Computed values

The (01-15) facet of ordered W0.5Mo0.5O3 (R3) was studied in r2SCAN+U (remark: may be polar), where its surface formation energy equals 0.9 J/m^2.

the thallium cobalt telluride TlCoTe2 (P-3m1) was studied in r²SCAN, where its bulk modulus B equals 50 GPa.